Computed values

r²SCAN predicts that ScTiAu4Ga2 in P4/mmm has an interband contribution to ε2 at 3 eV of 11 and an interband contribution to ε2 at 5 eV of 9.6.
r²SCAN predicts that Hf3NiCu2Al3 in P-62m has an interband contribution to ε2 at 3 eV of 14 and an interband contribution to ε2 at 5 eV of 9.5.
r²SCAN predicts that B2 Ir5 Y2 in R-3m has an interband contribution to ε2 at 3 eV of 17 and an interband contribution to ε2 at 5 eV of 7.5.
r²SCAN gives Cu3Zn2 in R-3m an interband contribution to ε2 at 0.5 eV of 52, an interband contribution to ε2 at 0.75 eV of 19, an interband contribution to ε2 at 1 eV of 11, an interband contribution to ε2 at 1.25 eV of 11, an interband contribution to ε2 at 1.5 eV of 8.3 and an interband contribution to ε2 at 2 eV of 5.8.
r²SCAN predicts that Ag1 Ca4 Cu1 in C2/c has an interband contribution to ε2 at 0.5 eV of 87, an interband contribution to ε2 at 0.75 eV of 47, an interband contribution to ε2 at 1 eV of 27, an interband contribution to ε2 at 1.25 eV of 17, an interband contribution to ε2 at 1.5 eV of 12 and an interband contribution to ε2 at 2 eV of 5.8.
r²SCAN gives Ge5 Ir3 Pr2 in Ibam an interband contribution to ε2 at 3 eV of 14 and an interband contribution to ε2 at 5 eV of 11.
r²SCAN gives C1 Ga1 Hf3 in Cmcm an interband contribution to ε2 at 0.5 eV of 37, an interband contribution to ε2 at 0.75 eV of 16, an interband contribution to ε2 at 1 eV of 13, an interband contribution to ε2 at 1.25 eV of 13, an interband contribution to ε2 at 1.5 eV of 14 and an interband contribution to ε2 at 2 eV of 16.
r²SCAN gives Al5 Co1 Mg1 in P4/mmm an interband contribution to ε2 at 0.5 eV of 33, an interband contribution to ε2 at 0.75 eV of 55, an interband contribution to ε2 at 1 eV of 37, an interband contribution to ε2 at 1.25 eV of 50, an interband contribution to ε2 at 1.5 eV of 45 and an interband contribution to ε2 at 2 eV of 33.
r²SCAN predicts that Au1 La1 Pd1 Sn2 in P21/m has an interband contribution to ε2 at 3 eV of 11 and an interband contribution to ε2 at 5 eV of 7.3.
r²SCAN gives Sc2MgAg3 in P4/mmm an interband contribution to ε2 at 3 eV of 8.5 and an interband contribution to ε2 at 5 eV of 5.5.
r²SCAN gives Au4 Si1 Sr2 Zn3 in P-4m2 an interband contribution to ε2 at 0.5 eV of 87, an interband contribution to ε2 at 0.75 eV of 54, an interband contribution to ε2 at 1 eV of 40, an interband contribution to ε2 at 1.25 eV of 36, an interband contribution to ε2 at 1.5 eV of 32 and an interband contribution to ε2 at 2 eV of 21.
r²SCAN gives Ca5Au4 in P21/c an interband contribution to ε2 at 0.5 eV of 77, an interband contribution to ε2 at 0.75 eV of 49, an interband contribution to ε2 at 1 eV of 37, an interband contribution to ε2 at 1.25 eV of 25, an interband contribution to ε2 at 1.5 eV of 18 and an interband contribution to ε2 at 2 eV of 9.6.
r²SCAN predicts that Co3 Ga1 Nb2 in P63/mmc has an interband contribution to ε2 at 3 eV of 17 and an interband contribution to ε2 at 5 eV of 8.6.
r²SCAN predicts that Al4 Cu4 Sr1 in I4/m has an interband contribution to ε2 at 0.5 eV of 28, an interband contribution to ε2 at 0.75 eV of 26, an interband contribution to ε2 at 1 eV of 44, an interband contribution to ε2 at 1.25 eV of 45, an interband contribution to ε2 at 1.5 eV of 36 and an interband contribution to ε2 at 2 eV of 29.
r²SCAN predicts that Au1 Ge3 Sr1 in I4mm has an interband contribution to ε2 at 3 eV of 19 and an interband contribution to ε2 at 5 eV of 7.3.
r²SCAN gives Ag1 Au2 Ta1 in P4/mmm an interband contribution to ε2 at 0.5 eV of 69, an interband contribution to ε2 at 0.75 eV of 34, an interband contribution to ε2 at 1 eV of 27, an interband contribution to ε2 at 1.25 eV of 28, an interband contribution to ε2 at 1.5 eV of 20 and an interband contribution to ε2 at 2 eV of 14.